compound & space group & system & method & remark & result \\
\hline
amorphous multicomponent oxide with In, Ga and Zn cations in a mole ratio of 5:1:6 & - & Zn atom (bonded to 4 O; 3.79 Å from the defect) at an O vacancy holding one H (charge -1; as H on metal; the missing O was bonded to 3 In; nearest metals In at 1.9 Å, In at 2.2 Å, In at 2.4 Å, In at 2.5 Å and Ga at 3.6 Å) & DFT (r2SCAN) & such values missed their lab check; a learned potential made the glass; it may ionize in a larger cell; metals trap two of the electrons, and in HSE06 such forms are almost never as stable as charge +1; includes a lasting rearrangement of the glass & ⁶⁷Zn NMR quadrupolar coupling parameter C_Q -14.0 MHz; asymmetry parameter η of the electric field gradient tensor 0.65 \\
Si(100)-(2×1) passivated with one Cl per dimer atom (two per dimer) & - & etch step (*Si)2(*SiCl)Si• + IF5(g) → (*Si)2(*SiCl)SiF + IF4(g) (the dangling bond taking F from IF5), surface unit cell of 1.18 nm² & r2SCAN+rVV10 & not checked against measurements; its electronic state is in doubt & reaction energy before product desorption, relative to the separated reactants -2.07 eV; E$_{des}$(product) 0.36 eV \\
adsorbate-free Cu(111) surface & - & ordered monolayer of the phosphonic acid C6H7O3P (R-PO(OH)2 → RPO3* + H2, R = phenyl) & rev-vdW-DF2 & not checked against measurements; a small difference, which magnifies errors & grafting energy per additional molecule between grafting densities of 3.64 and 4.55 nm⁻² (negative = favourable) -3.1 eV \\
monoclinic (P21/c) Hf0.5Zr0.5O2 with Tm on 18.8% of the cation sites and compensating vacancies on 4.69% of the O sites & - & stress-free, one quasi-random Hf13Zr13Tm6O61 cell & DFT (LDA) & not checked against measurements & shortest lattice parameter of the pseudocubic cell 5.132 Å; middle pseudocubic lattice parameter 5.164 Å; longest pseudocubic lattice parameter 5.267 Å \\
gaseous Ti(MeCp)(OtBu)3 & - & - & PBE0-D3(BJ) & - & dipole moment of the molecule, μ 1.29 D; E$_{HOMO}$ -6.37 eV; calculated HOMO-LUMO separation 5.71 eV; E$_{ZPVE}$ 1285.3 kJ/mol; S° at T = 298 K 744 J/(mol K); harmonic vibrational frequency of the most intense IR band 1216 cm^-1 \\
low-density a-InGaZnO$_{4}$ model with ρ = 5.53 g·cm⁻³ & - & O atom (bonded to 1 In, 1 Ga and 2 Zn; 3.62 Å from the defect) at interstitial H (charge +1; as a hydroxyl; nearest metals In at 2.5 Å, Zn at 2.6 Å, In at 2.6 Å, Zn at 2.7 Å and Ga at 2.9 Å) & DFT (r2SCAN) & not checked against measurements; a learned potential made the glass; includes a lasting rearrangement of the glass; without the cell's charged background, about 0.2 eV higher per unit of positive charge; with the core hole its sign may differ & initial-state O 1s core-level shift (CLS) from the mean O binding energy in the defect-free film 0.48 eV; initial-state O 1s core-level shift (CLS) from the same atom's binding energy in the pristine structure 0.07 eV \\
interstitial H in amorphous In-Ga-Zn oxide (In:Ga:Zn = 2:1:3) & - & charge +1, as a hydroxyl whose O is bonded to Zn at 2.01 Å, Zn at 2.06 Å, In at 2.14 Å, with the next O 1.66 Å from H & DFT (r2SCAN) & a learned potential made the glass; this method's wavenumbers just missed their lab check & ν_O-H (harmonic) 2998 cm^-1; O–H distance 1.002 Å; net atomic charge of H from Bader analysis 0.63 e \\
the gas-phase dissociation ZnEt2(py) → ZnEt2 + pyridine & - & py: pyridine & B2GP-PLYP-D3(BJ)//ωB97X-D3(BJ) & not checked against measurements & bond cleavage energy at 0 K 0.44 eV \\
Al & Fm-3m & randomly placed interstitial O atoms, 12.0 per 100 lattice sites & DFT (PBEsol) & - & shortest O–O distance 2.68 Å; minimum O–Al nearest-neighbor distance 1.77 Å; shortest Al–Al distance 2.66 Å \\
elementary step SiN* → N* + Si* on the (111) surface of NiSi terminated by both Ni and Si & - & - & harmonic transition-state theory on r2SCAN+rVV10//rev-vdW-DF2 & the same calculation in rev-vdW-DF2 missed its lab check on barriers; a lower minimum than the products' lies just after the saddle & log₁₀(k_−1/s⁻¹), reverse step, per site with θ = 1 for each reacting adsorbate, T = 300 °C 2.2 \\
Y/Nb-codoped Hf$_{0.5}$Zr$_{0.5}$O$_{2}$ in the antipolar Pbca phase, 12.5 cation% Y and 12.5 cation% Nb & - & cell and ions relaxed to zero stress, single Hf$_{12}$Zr$_{12}$Y$_{4}$Nb$_{4}$O$_{64}$ SQS cell & r2SCAN+rVV10 & not checked against measurements & energy relative to the polar orthorhombic Pca2_1 phase -13.1 meV per formula unit \\
crystalline germanium (Fd-3m) with 3.4×10²⁰ cm⁻³ of phosphorus impurities occupying 0.781% of the lattice sites & - & periodic charge-neutral doping, pristine r2SCAN lattice constants, SOC not included, using the L-valley conduction band edge & LAK on r2SCAN geometries & not checked against measurements & doping-induced valence band edge shift (aligned at the host cores) -0.032 eV; spectral weight retained by the valence band edge 99 %; P share of the VB edge 0.5 %; ΔE$_{C}$ on doping (host-core aligned) -0.061 eV; Bloch spectral weight of the CB edge 95 %; P-projected weight of the conduction-band edge 2.0 % \\
clean GaAs (110) & - & reaction Bi (adatom) + As (top layer) → Bi (top layer) + As (adatom) (an adatom's exchange into the top layer), surface cell area 1.35 nm² & r2SCAN+rVV10 & not checked against measurements; a lower path may exist & E$_{a}$ 1.57 eV; energy barrier of the reverse step 0.72 eV \\
the aqueous equilibrium [Ce(C2H4NO2)(H2O)7]²⁺ ⇌ [Ce(C2H4NO2)(OH)(H2O)5]⁺ + H2O + H⁺ & - & ligand, in any protonation state: glycinate & ωB97M-V/SMD//B3LYP-D4 with no outer waters and a literature proton hydration energy & this method missed its lab check; the method's mean absolute error on like measurements is 4.1 log units & acid dissociation exponent at 25 °C 7.2; standard free energy of reaction (ΔG°_r, 25 °C) 41.2 kJ/mol \\
amorphous hydrogenated silicon-rich nitride (SiN:H) with 13 atomic percent hydrogen (simulation cell Si$_{52}$N$_{56}$H$_{16}$) & - & reaction Si-H + H2O → Si-OH + H2 of one molecule with one Si-H bond, at one 1.49 Å bond picked for a low transition state and for a low product, with the attacked Si bonded to 2 H and 2 N, and the leaving H to 1 Si & r2SCAN+rVV10 & this method missed its lab check on reaction energies; the glass is a bond-switching model & Gibbs free energy of reaction at 25 °C with the byproduct released to the gas phase and each gas at 1 bar -1.37 eV; Gibbs free energy of reaction at 400 °C with the byproduct released to the gas phase and each gas at 1 bar -1.23 eV; Gibbs free energy of reaction at 900 °C with the byproduct released to the gas phase and each gas at 1 bar -1.09 eV \\
gaseous W(OMe)4 & - & name: tetramethoxotungsten & binary-encounter-Bethe (BEB) theory on Hartree-Fock orbitals with an ωB97M-V threshold & not checked against measurements; its ionization threshold is unsure; Hartree-Fock's electronic state may differ from DFT's & total electron-impact ionization cross section at 50 eV 20.0 Å²; total electron-impact ionization cross section at 70 eV 21.8 Å²; total electron-impact ionization cross section at 100 eV 21.8 Å²; total electron-impact ionization cross section at 200 eV 18.0 Å²; total electron-impact ionization cross section at 500 eV 10.9 Å²; total electron-impact ionization cross section at 1000 eV 6.69 Å² \\
Mg on Hf's site in a stack of monoclinic HfO2(010) between Mo(110) electrodes with 5.6 more O per nm² & - & 3.2 Å from the electrode's outer plane at interface 1, in the monoclinic HfO2, at a site bonded to 7 O, 9.4×10¹³ per cm² & DFT (PBEsol) & one site in one model; only its sign was checked against measurements & electron injection barrier shift (positive = EWF increase) 0.38 eV \\
B-doped wurtzite Al$_{0.75}$Sc$_{0.25}$N with B on 8.33% of cation sites & - & (0001) layer biaxially strained by +3%, one Al$_{32}$Sc$_{12}$B$_{4}$N$_{48}$ quasirandom cell, no configurational averaging & r2SCAN+rVV10 & - & volume/cation 22.62 Å3; lattice parameter ratio c/a 1.451; mean wurtzite internal parameter u 0.4004; (σ$_{xx}$ + σ$_{yy}$)/2 with z along the plane normal, tensile positive 8.4 GPa \\
the reaction SiHBr2* → SiHBr* + Br* on Si-terminated C54-TiSi2(111) & - & - & r2SCAN+rVV10//rev-vdW-DF2 & the same calculation in rev-vdW-DF2 missed its lab check; the saddle has no imaginary mode on a rigid slab & E$_{a}$ from the adsorbed reactant 0.08 eV \\
the gas-phase dissociation NEtMe → CH3CH2NCH2 + H & - & parent molecule: ethylmethylaminyl radical & PBE0-D3(BJ)//ωB97X-D3(BJ) & not checked against measurements & bond cleavage energy at 0 K 1.58 eV \\
methylated a-SiO$_{2}$ (SiOCH model) with 2.8 Si-CH$_{3}$ and 1.4 OH per nm² & - & reaction O-H* + Ru(acac)3 → O-Ru(acac)2* + Hacac (Ru(acac)3 = tris(acetylacetonato)ruthenium) at a full inhibitor layer of acetic acid (bound by AcOH + OH* → C2H3O2* + H2O; 0.7 per nm²), 1.45 nm² surface unit cell & optB88-vdW//r2SCAN+rVV10 & not checked against measurements; one patch of a glass that a learned potential made; the slab may have a lower form & ΔE$_{TS}$ (vs. separated reactants) 0.95 eV; reaction energy before product desorption, relative to the separated reactants -0.20 eV; ΔE, separated reactants → separated products 1.30 eV \\
the reaction SiCl2N(C(CH3)(NCH(CH3)2))(CH(CH3)2)* → iPr-amd* + SiCl2* on Si-terminated NiSi2(111) & - & iPr-amd: N,N'-diisopropylacetamidinate & harmonic transition-state theory on r2SCAN+rVV10//rev-vdW-DF2 & the same calculation in rev-vdW-DF2 missed its lab check on barriers & log10 of the rate constant of the forward reaction in s⁻¹ at 200 °C 2.5; log10 of the rate constant of the forward reaction in s⁻¹ at 300 °C 4.3; log10 of the rate constant of the forward reaction in s⁻¹ at 400 °C 5.6; log₁₀(k_−1/s⁻¹), reverse step, per site with θ = 1 for each reacting adsorbate, T = 300 °C 3.5 \\
CCHCHCHCCH$_{2}$CH$_{2}$CO* → CCHCHCHCCHCH$_{2}$CO* + H* on Rh(211) & - & - & RPBE//rev-vdW-DF2 & - & E$_{a}$ from the adsorbed reactant 0.88 eV \\
amorphous-phase Ga$_{2}$O$_{3}$ & - & O atom (bonded to 3 Ga; 3.48 Å from the defect) at interstitial H (charge -1; as H on metal; nearest metals Ga at 1.5 Å, Ga at 2.9 Å, Ga at 2.9 Å, Ga at 3.0 Å and Ga at 3.3 Å) & LAK on r2SCAN geometries & such values missed their lab check; a learned potential made the glass; usually not the lowest form at this charge & C_Q(¹⁷O) 4.10 MHz \\
reaction Ru(tmm)(CO)* → Ru(tmm)* + CO* on Al-terminated RuAl(100) & - & tmm: trimethylenemethane & harmonic transition-state theory on optB88-vdW//rev-vdW-DF2 & the same calculation in rev-vdW-DF2 missed its lab check on barriers & log10 of the rate constant of the forward reaction in s⁻¹ at 200 °C -3.0; log10 of the rate constant of the forward reaction in s⁻¹ at 300 °C -0.3; log10 of the rate constant of the forward reaction in s⁻¹ at 400 °C 1.7; log₁₀(k_−1/s⁻¹), reverse step, per site with θ = 1 for each reacting adsorbate, T = 300 °C 9.9 \\
unsupported 8-cation-layer HfO$_{2}$ (112) slab cleaved from the tetragonal P42/nmc phase & - & orientation given for a 3.6 × 3.6 × 5.2 Å bulk cell, each surface carrying 3 adsorbed HCl per 36 Å² & r2SCAN+rVV10 & the same calculation in HSE06 missed its lab check; it may have no barrier to the lower form; sensitive to the arrangement of H; only metastable; the k-mesh can miss a band edge & depth of the bulk valence band maximum below the average of the two surface vacuum levels 9.11 eV \\
cubic zinc-blende AlN with 25% of the cations substituted by B & - & cell and ions relaxed to zero stress, single Al$_{36}$B$_{12}$N$_{48}$ SQS cell & DFT (PBEsol) & not checked against measurements & relative energy with respect to the wurtzite phase 64.3 meV per formula unit \\
RhF$_{4}$ adsorbate on the Al/Rh-terminated RhAl(110) facet & - & - & detailed balance with unit sticking on rev-vdW-DF2 & this method missed its lab check on binding energies & log10(k$_{d}$/s⁻¹) for desorption at 200 °C -50.5; log10(k$_{d}$/s⁻¹) for desorption at 300 °C -38.5; log10(k$_{d}$/s⁻¹) for desorption at 400 °C -30.1 \\
gaseous VBr3⁻ & - & anion of: vanadium tribromide & ωB97M-V//ωB97X-D3(BJ) & - & lowest-energy spin multiplicity 4 \\
Pt atom occupying an Ti site in amorphous TiN & - & mean value over the sites sampled & PBEsol on r2SCAN geometries & not checked against measurements; a learned potential made the glass & substitution energy relative to bulk Pt and bulk Ti 3.50 eV \\
pristine Ru(0001) against a methylated amorphous SiO$_{2}$ model of SiOCH bearing 2.8 Si-CH$_{3}$ and 1.4 OH groups per nm² & - & initial uptake of (1-ethyl-1,4-cyclohexadiene)(ethylbenzene)ruthenium after the inhibitor butanal (100 Pa; a layer with a one-molecule gap in each cell wherever it stays), P$_{prec}$ = 10 Pa & transition-state theory on rev-vdW-DF2//r2SCAN+rVV10 (no better than guessing on published processes) & this method missed its lab check on sticking probabilities; first steps on ideal surfaces, not a film's selectivity; one patch of a glass that a learned potential made; the limits are for a further step that takes 1 s or no time; the slab may have a lower form; this approach missed its lab check on selectivity; uptake on Ru(0001) is rough; uptake on SiOCH may be too low & lower bound on the orders of magnitude by which uptake is faster on Ru(0001) than on SiOCH at 150 °C -3.2; lower bound on the orders of magnitude by which uptake is faster on Ru(0001) than on SiOCH at 250 °C -2.1; lower bound on the orders of magnitude by which uptake is faster on Ru(0001) than on SiOCH at 350 °C -1.4; log10(uptake rate on Ru(0001) / uptake rate on SiOCH) at 150 °C, upper limit -0.7; log10(uptake rate on Ru(0001) / uptake rate on SiOCH) at 250 °C, upper limit 2.5; log10(uptake rate on Ru(0001) / uptake rate on SiOCH) at 350 °C, upper limit 3.9 \\
amorphous Si$_{3}$N$_{4}$, surface groups: 4.3 NH$_{2}$/nm² + 4.3 NH/nm² & - & diethyl disulfide adsorbed, 1.16 nm² surface unit cell & transition-state theory on rev-vdW-DF2//r2SCAN+rVV10 & not checked against measurements; one patch of a glass that a learned potential made; the slab has a lower form & activation energy for molecular desorption from the Arrhenius equation at 250 °C 0.55 eV; 150 °C rate constant for desorption as the intact molecule, as log10(k/s⁻¹) 10.4; 250 °C rate constant for desorption as the intact molecule, as log10(k/s⁻¹) 11.7; 350 °C rate constant for desorption as the intact molecule, as log10(k/s⁻¹) 12.5; 450 °C rate constant for desorption as the intact molecule, as log10(k/s⁻¹) 13.1 \\